With RPBE on r2SCAN geometries, we obtain for sodium diffusing by the vacancy mechanism in RuTi in Pm-3m, #221 (on Ti's site, paired with a vacancy of Ti) (remark: not checked against measurements; an upper bound; activation energies built on it missed their lab check) an activation energy for migration in three dimensions of 2.32 eV and a highest saddle-point energy for solute jumps, relative to the most stable solute–vacancy pair of 1.26 eV.
Calculations on F migration by the vacancy mechanism in MgO in Fm-3m (path: the lowest for long-range travel, on O's site, paired with a vacancy of O, charge +3) with r²SCAN (remark: the pair may not be bound; not checked against measurements) yield an E_m of 1.62 eV, a migration volume (positive if pressure raises the barrier) of 5.9 Å^3, a strain derivative of the migration barrier for biaxial strain in the (001) plane (tensile positive), minimum over orientations of -90 meV/%, a rate of change of the diffusion barrier with equibiaxial tensile strain in the (001) plane, highest value over orientations of -76 meV/%, a lowest (signed) strain coefficient of the migration energy among orientations, under uniaxial tension along [110] of -116 meV/% and a (∂E_m/∂ε)_max over orientations, uniaxial stress along [110], tension positive of 45 meV/%.
With optB86b-vdW on r2SCAN geometries, we obtain for Rh migration by the vacancy mechanism in HfB2 in P6/mmm (on Hf's site, paired with a vacancy of Hf) (remark: not checked against measurements; activation energies built on it missed their lab check) a migration barrier within the (001) plane of 4.92 eV, an upper-bound activation energy for migration in three dimensions of 8.48 eV and a highest saddle-point energy for solute jumps, relative to the most stable solute–vacancy pair of 2.41 eV.
With r²SCAN, we obtain for silver diffusing by the vacancy mechanism in TiSi2 in Cmcm, #63 (on Si's site, paired with a vacancy of Si, axes a < c < b) (remark: not checked against measurements; activation energies built on it missed their lab check) a diffusion barrier along [100] of 0.84 eV, an upper-bound migration barrier for diffusion in the (010) plane of 0.87 eV, an upper-bound activation energy for migration in three dimensions of 2.30 eV and a highest saddle-point energy for solute jumps, relative to the most stable solute–vacancy pair of 0.77 eV.
With optB86b-vdW on r2SCAN geometries, we obtain for Ti migration by the vacancy mechanism in ZrB2 in P6/mmm (on Zr's site, paired with a vacancy of Zr) (remark: not checked against measurements; activation energies built on it missed their lab check) a migration barrier within the (001) plane of 5.79 eV, an upper-bound activation energy for migration in three dimensions of 8.21 eV and a highest saddle-point energy for solute jumps, relative to the most stable solute–vacancy pair of 5.29 eV.
With RPBE on r2SCAN geometries, we obtain for lithium diffusing by the vacancy mechanism in Ni3Si in Pm-3m, #221 (on Ni's site, paired with a vacancy of Ni) (remark: not checked against measurements; an upper bound; activation energies built on it missed their lab check) an activation energy for migration in three dimensions of 0.85 eV and a highest saddle-point energy for solute jumps, relative to the most stable solute–vacancy pair of 0.41 eV.
With RPBE on r2SCAN geometries, we obtain for gallium diffusing by the vacancy mechanism in Zr in P63/mmc, #194 (on Zr's site, paired with a vacancy of Zr) (remark: not checked against measurements) a migration barrier within the (001) plane of 0.81 eV, an upper-bound activation energy for migration in three dimensions of 0.91 eV, a highest saddle-point energy for solute jumps, relative to the most stable solute–vacancy pair of 0.81 eV and a binding energy of the solute–vacancy pair (positive values mean binding) of 0.03 eV.
Calculations on hafnium diffusing by the vacancy mechanism in ZrN in Fm-3m, #225 (on Zr's site, paired with a vacancy of Zr) with r²SCAN (remark: not checked against measurements; activation energies built on it missed their lab check) yield an activation energy for migration in three dimensions of 4.53 eV and a highest saddle-point energy for solute jumps, relative to the most stable solute–vacancy pair of 4.53 eV.
Calculations on diffusion of the pair of substitutional P and a vacancy on Si sites along the coincidence interface of tetragonal WSi2(110) with Ti-terminated TiN(111) (matched at 4:9 surface cells, rotated by 0.2°, TiN strained by 1.2% and 0.4%) with RPBE (remark: the same calculation in r2SCAN missed its lab check; an idealized interface) yield a migration energy barrier in the [-111] direction of 2.48 eV, an in-plane diffusion barrier normal to [-111] of 2.48 eV, an excess migration barrier over bulk for the easiest direction of 1.59 eV and a migration barrier in the easiest direction minus the bulk's, plus the segregation energy of 0.45 eV.
With PBEsol on r2SCAN geometries, we obtain for osmium diffusing by the vacancy mechanism in Mo3Si in Pm-3n, #223 (on Mo's site, paired with a vacancy of Mo) (remark: not checked against measurements; an upper bound; activation energies built on it missed their lab check) an activation energy for migration in three dimensions of 3.02 eV and a highest saddle-point energy for solute jumps, relative to the most stable solute–vacancy pair of 2.60 eV.
With PBEsol on r2SCAN geometries, we obtain for V migration by the vacancy mechanism in NbAl3 in I4/mmm (on Al's site, paired with a vacancy of Al) (remark: not checked against measurements; an upper bound; activation energies built on it missed their lab check) a migration barrier within the (001) plane of 1.23 eV, an upper-bound activation energy for migration in three dimensions of 1.47 eV and a highest saddle-point energy for solute jumps, relative to the most stable solute–vacancy pair of 0.95 eV.
With optB86b-vdW on r2SCAN geometries, we obtain for Re migration by the vacancy mechanism in RhAl in Pm-3m (on Al's site, paired with a vacancy of Al) (remark: not checked against measurements; activation energies built on it missed their lab check) an activation energy for migration in three dimensions of 3.22 eV and a highest saddle-point energy for solute jumps, relative to the most stable solute–vacancy pair of 3.22 eV.